Calculated properties

| formula | space group | case | method | share of the equilibrium shape on {0001} [%] |
|---|---|---|---|---|
| Li2EuTe2 | P-3m1 | face: (0 0 1) | r²SCAN+rVV10 | 24 |